First-principles data

LDA run on wurtzite Al0.67Sc0.33N with Zn on 4.17% of the cation sites and Hf on 4.17% of the cation sites, stress-free, one quasi-random Al28Sc16Hf2Zn2N48 cell (remark: not checked against measurements) finished: a-axis lattice constant = 3.277 Å, cell parameter c = 4.909 Å
HSE06 run on wurtzite Al0.75Sc0.25N with Mg on 2.08% of the cation sites and O on 2.08% of the anion sites, stress-free, one quasi-random Al35Sc12MgN47O cell (remark: not checked against measurements) finished: a-axis lattice constant = 3.223 Å, cell parameter c = 5.004 Å
LDA run on perovskite-type SrTiO3, (001) film at +2% biaxial strain, space group Ima2, pseudocubic axes a ≤ b (remark: not checked against measurements) finished: a-axis lattice constant = 3.931 Å, cell parameter along the b axis = 3.931 Å, unit-cell edge length c = 3.798 Å, V_f.u. = 58.68 Å3, average inter-octahedral bond angle at the shared anions = 168.0 °
r2SCAN run on Y-substituted wurtzite AlN (16.7% cation-site substitution), (0001) film, equibiaxial strain +3%, one SQS realization, cell contents Al40Y8N48 (remark: not checked against measurements) finished: a-axis lattice constant = 3.325 Å, cell parameter c = 4.959 Å
PBEsol run on polar o-phase of ZrO2 (Pca2₁), 0% biaxial strain in the (111) plane of the film (remark: not checked against measurements) finished: a-axis lattice constant = 5.257 Å, unit-cell edge b = 5.050 Å, cell parameter c = 5.070 Å
r2SCAN run on MgAg2In (space group Fm-3m) (remark: the lattice has imaginary phonons at 295 K in one or more functionals) finished: cell parameter a = 6.6918 Å
LDA run on rocksalt-structured Al0.75Sc0.25N with substitutional In at a cation fraction of 16.7%, unstressed, disorder represented by a single Al28Sc12In8N48 quasirandom cell (remark: not checked against measurements) finished: a-axis lattice constant = 4.247 Å
PBEsol run on polar orthorhombic (Pca21) HfO2 with uncompensated vacancies on 3.12% of the O sites, (001) film at +2% biaxial strain, Hf32O62 cell (remark: not checked against measurements) finished: a-axis lattice constant = 5.332 Å, unit-cell edge b = 5.115 Å, cell parameter c = 4.960 Å
LDA run on wurtzite AlN with 33.3% Ca and 16.7% V on the cation sublattice, unstressed, disorder represented by a single Al24Ca16V8N48 quasirandom cell (remark: not checked against measurements) finished: a-axis lattice constant = 3.292 Å, cell parameter c = 5.269 Å
RPBE run on hcp Ca (space group P63/mmc) finished: cell parameter a = 3.9734 Å, cell parameter along the c axis = 6.5342 Å [experiment: a = 3.98, c = 6.52 Å (β, hcp)]
LDA run on wurtzite AlN with 16.7% Zn and 16.7% Ti on the cation sublattice, (0001) film, equibiaxial strain +3%, one SQS realization, cell contents Al32Zn8Ti8N48 (remark: not checked against measurements) finished: a-axis lattice constant = 3.237 Å, cell parameter c = 4.829 Å
r2SCAN+rVV10 run on layered hexagonal GaN doped with 33.3 cat% Y, held flat, ε_xx = ε_yy = 0% referred to the wurtzite phase's (0001) plane, one SQS realization, Ga32Y16N48 (remark: not checked against measurements) finished: a-axis lattice constant = 3.398 Å, cell parameter c = 5.181 Å
r2SCAN+rVV10 run on perovskite SrTiO3 with 1 Ba for Sr in 4 formula units, (111) film at -2% biaxial strain, space group Pm, pseudocubic axes a ≤ b ≤ c (remark: not checked against measurements; for one orientation of the dopants) finished: a-axis lattice constant = 3.886 Å, cell parameter along the b axis = 3.887 Å, unit-cell edge length c = 3.887 Å, V_f.u. = 58.68 Å3, average inter-octahedral bond angle at the shared anions = 177.6 °, maximum angular distortion of the unit cell from 90° = 1.2 °
r2SCAN+rVV10 run on layered hexagonal GaN doped with 8.33 cat% Yb, held flat, unstressed, disorder represented by a single Ga44Yb4N48 quasirandom cell (remark: not checked against measurements) finished: a-axis lattice constant = 3.357 Å, cell parameter c = 4.691 Å
PBEsol run on polar orthorhombic (Pca21) Hf0.5Zr0.5O2 with N on 1.56% of the anion sites and F on 1.56% of the anion sites, unstressed, disorder represented by a single Hf16Zr16O62NF quasirandom cell (remark: not checked against measurements) finished: a-axis lattice constant = 5.243 Å, unit-cell edge b = 5.038 Å, cell parameter c = 5.064 Å
r2SCAN+rVV10 run on layered hexagonal phase of AlN containing magnesium at 8.33% and titanium at 8.33% of the cation sites, constrained to stay flat, ε_xx = ε_yy = 0% referred to the wurtzite phase's (0001) plane, one SQS realization, Al40Mg4Ti4N48 (remark: not checked against measurements) finished: a-axis lattice constant = 3.147 Å, cell parameter c = 4.403 Å
PBEsol run on layered hexagonal Al0.75Sc0.25N doped with 50 cat% Ga, held flat, unstressed, disorder represented by a single Ga24Sc12Al12N48 quasirandom cell finished: a-axis lattice constant = 3.413 Å, cell parameter c = 4.456 Å
LDA run on (Ga, P) co-doped rutile TiO2 with 1 Ga and 1 P on Ti sites in 8 formula units, lowest-energy config. found, stress = 0, SG P1, ideal rutile axes, a ≤ b (remark: not checked against measurements; functionals give different space groups) finished: a-axis lattice constant = 4.526 Å, cell parameter along the b axis = 4.527 Å, unit-cell edge length c = 2.878 Å, V_f.u. = 29.48 Å3, maximum angular distortion of the unit cell from 90° = 1.1 °
PBEsol run on wurtzite AlN with O on 6.25% of the anion sites and compensating vacancies on 2.08% of the cation sites, (0001) film at 0% biaxial strain, Al47N45O3 cell (remark: not checked against measurements) finished: a-axis lattice constant = 3.114 Å, cell parameter c = 4.972 Å
PBEsol run on Ruddlesden-Popper phase Sr2TiO4 with 1 Ca substituted for Sr in a cell of 4 formula units, stress-free, space group Cm, the ideal Ruddlesden-Popper cell's axes a ≤ b (remark: not checked against measurements) finished: a-axis lattice constant = 3.868 Å, cell parameter along the b axis = 3.871 Å, unit-cell edge length c = 12.400 Å, V_f.u. = 92.84 Å3, average inter-octahedral bond angle at the shared anions = 177.5 °, maximum angular distortion of the unit cell from 90° = 0.1 °
r2SCAN run on MoSi2 (space group I4/mmm), C11b crystal structure, held under equal triaxial tension of 2 GPa finished: cell parameter a = 3.213 Å, cell parameter along the c axis = 7.838 Å [experiment: MoSi2 (C11b, I4/mmm) at ambient pressure: a = 3.206, c = 7.846 Å]
HSE06 run on Pca2₁ HfO2 with 12.5% Sc on cation sites and 6.25% F on anion sites, unstressed, disorder represented by a single Hf28Sc4O60F4 quasirandom cell (remark: not checked against measurements) finished: a-axis lattice constant = 5.242 Å, unit-cell edge b = 5.034 Å, cell parameter c = 5.074 Å
r2SCAN run on B-substituted wurtzite Al0.75Sc0.25N (8.33% cation-site substitution), (0001) film, equibiaxial strain +2%, one SQS realization, cell contents Al32Sc12B4N48 (remark: not checked against measurements) finished: a-axis lattice constant = 3.274 Å, cell parameter c = 4.865 Å
r2SCAN+rVV10 run on rutile TiO2, (110) film strained 50% of the way to the lattice of SnO2, space group Ima2, the ideal rutile cell's axes a ≤ b (remark: not checked against measurements) finished: a-axis lattice constant = 4.586 Å, cell parameter along the b axis = 4.586 Å, unit-cell edge length c = 3.076 Å, V_f.u. = 32.33 Å3, maximum angular distortion of the unit cell from 90° = 2.0 °